Formula	Space group	System	measured	Functional	Remark	Result
Sn$_{2}$GeSeTe$_{2}$	P3m1, trigonal	-	-	DFT-HSE06	-	calculated largest energy gap near the Fermi level 0.570 eV; calculated occupied-unoccupied gap 0.570 eV
AlInO$_{3}$	R3m, rhombohedral	neutral Al monovacancy (V$_{Al}$), 35-atom cell	-	PBE0+D3(BJ)	doubtful	calculated largest energy gap near the Fermi level 2.279 eV
2H delafossite GaCuO$_{2}$	-	under -1% of biaxial strain in the (0001) plane	unstrained GaCuO2 (phase not stated): optical gap = 3.6 eV (direct absorption edge, at F and L points)	DFT-PBE	-	calculated largest energy gap near the Fermi level 0.820 eV; calculated occupied-unoccupied gap 0.820 eV
In$_{2}$TeSe	R3m, rhombohedral	substitutional Zn on the In site (Zn$_{In}$) (next to 1 In and 3 Te), under -4.5% of biaxial strain in the (0001) plane (on the ordered crystal's own axes), 25% Zn	-	PBE+D3(BJ)	-	calculated largest energy gap near the Fermi level 0.361 eV; calculated occupied-unoccupied gap 0.000 eV